With r²SCAN+U, we obtain for CuMnV4O12 (space group C2, #5) an average Bader volume per Cu atom of 9.2 Å^3, an average Bader volume per Mn atom of 9.3 Å^3, an average Bader volume per V atom of 7.5 Å^3 and an average Bader volume per O atom of 15.9 Å^3.